Compound & Symmetry & Method & Elastic shear modulus [GPa] & Young's modulus [GPa] & experiment \\
\hline
TaW$_4$ & No. 12 & r²SCAN & 137 & 356 & Ta0.2W0.8 (alloy, Im-3m): Young's modulus 321 GPa (polycrystal, powder metallurgy, read from smoothed curve) \\